DFT results

monoclinic hafnia (space group P21/c, no. 14), La-on-Hf substitution, substitution level 1/8
functional: r2SCAN meta-GGA
total spin moment m_s of the cell: 1 Bohr magnetons
highest spin magnetic moment among all atomic sites: 0.501 Bohr magnetons

Mg2ZnCd3O6 (space group Cm), Ni substituting for Cd (site 2 of 3), 1 in 6
functional: optB88-vdW
total spin moment m_s of the cell: 2.042 Bohr magnetons
highest spin magnetic moment among all atomic sites: 1.537 Bohr magnetons